First-principles data

Within r2SCAN+rVV10//rev-vdW-DF2, HI adsorbed on Rh(111) precovered with 11.9 F per nm² (1.01 nm² cell) (remark: the same calculation in rev-vdW-DF2 missed its lab check on clean surfaces; an adsorbed state may be short-lived; the slab's lower magnetic state isn't used) is found to have an Ead (negative = bound) of -0.86 eV and a shift in adsorption energy vs. the clean surface (positive if weaker) of 0.04 eV.
Within r2SCAN+rVV10//rev-vdW-DF2, Si2H6 adsorbed on Si-terminated Mo3Si(110) precovered with 8.9 Si per nm² (1.35 nm² cell) (remark: the same calculation in rev-vdW-DF2 missed its lab check on clean surfaces) is found to have an Ead (negative = bound) of -0.42 eV.
BH2OC(CF3)(CHC(CF3)(O)) adsorbed on Ir(100) was studied in optB88-vdW//rev-vdW-DF2 (remark: the same calculation in rev-vdW-DF2 missed its lab check; a lower, chelated state may have been missed; some starts fell apart, so it may be short-lived), where its Ead (negative = bound) equals -1.71 eV and its formation energy, gas references BH3, H2O, CH4, HF and H2 equals 6.26 eV.
Zr(NEtMe)4 adsorbed on bare Si0.5Ge0.5(100), with buckled dimers (p(2×2)) (adsorbed without dissociation, 0.41/nm²) was studied in rev-vdW-DF2//r2SCAN+rVV10 (remark: the same calculation in r2SCAN+rVV10 missed its lab check; partly dissociated, with a bond stretched by over 18%; one random arrangement of the alloy), where its energy of adsorption, negative when adsorption is favorable equals -3.23 eV.